DFT results

Q: What does MACE-MPA-0 (machine-learned potential) give for LaPdNi4 (Cmmm)?
A: The bulk modulus B is 117 GPa.

Task: estimate the PBEsol result for Zr6CuSi2 (P-62m).
Answer: bulk modulus B 128 GPa